First-principles data

an N vacancy near the interface of SiO2 on GaN(1-100), 0.5 Å into the GaN from interface 1 by HSE06 (remark: one site in one model; a metastable level; the defect moves or rebonds away from this site; includes a wider rearrangement of the stack; this method missed its lab check) => ε(+3/+2) − E_VBM, GaN 2.08 eV